tetragonal CoGaSn2Te (P4/mmm); r2SCAN; mean Bader charge (Co) -0.55 e; mean Bader charge (Ga) 0.34 e; mean Bader charge (Sn) 0.52 e; mean Bader charge (Te) -0.84 e
trigonal LiGaSnF6 (P312); r2SCAN; volume 13.1 Å³/atom
orthorhombic SrAuInGa2 (Imm2); r2SCAN; colour CIELAB (L*) 81; colour CIELAB (a*) 1; colour CIELAB (b*) 4; colour CIELAB (C*) 4
hexagonal Hf5In3B (P6_3/mcm); r2SCAN; unscreened plasma energy of free electrons 2.91 eV; least unscreened plasma energy over polarisations 1.49 eV; lowest plasmon 14.46 eV; plasmonic quality −ε1/ε2 at 633 nm 0.01; sunlight absorbed by an opaque piece 45 %; daylight through a 10 nm film 26 %